DFT results

trigonal RbCdInBr₆ in #149 by r2SCAN+D3(BJ)-ATM -> frequency of the lowest Γ-point optical mode (negative values denote imaginary frequencies) 34.27 cm⁻¹, orientationally averaged electronic relative permittivity εr,∞ 3.093, mean long-wavelength refractive index 1.759, extraordinary minus ordinary refractive index -0.137
hexagonal Cr₃N in #182, (0001) in-plane biaxial strain of -1.5% by PET-OMat-S (machine-learned potential) (remark: without LO-TO splitting) -> highest Γ-point phonon frequency 666 cm⁻¹
orthorhombic La₆InSn₃ in #25 by DFT-HSE06 (remark: doubtful: it relaxed to a cell whose proportions differ from the given one's by over 8%) -> DOS within ~0.2 eV of EF 0.754 states/eV per atom
tetragonal AgCu₂SbTe₄ in #121, pressure: 6 GPa by DFT-r2SCAN -> average volume per atom 27 Å^3/atom
trigonal MgLaPd₂Ge₂ in #164 by SCAN -> calculated electronic band gap 0.0 eV
Nb9FeRu2 in C2/m by BEEF-vdW -> DOS within ~0.4 eV of EF 0.769 states/eV per atom, mixing energy relative to Nb₃Ru and Nb₃Fe in the P4/mmm structure 2.860 meV/atom
monoclinic Tl₂HSeBr in #11, (001) in-plane biaxial strain of -1.2% by DFT-r2SCAN -> average volume per atom 28 Å^3/atom
MAX-phase V₂GaC, uniaxial strain ε = +1.2% along [112̄0] by DFT-PBEsol (remark: without LO-TO splitting) -> highest Γ-point phonon frequency 727 cm⁻¹